vanadium aluminum carbide in P6$_{3}$/mmc, hexagonal, lithium at an interstitial site (Li$_\text{i}$)
functional: r²SCAN
Li site moment, m(Li): 0 Bohr magnetons
relaxation volume: 9.2 Å^3
shortest Li-Al interatomic distance: 2.09 angstrom
shortest Li-V interatomic distance: 2.69 angstrom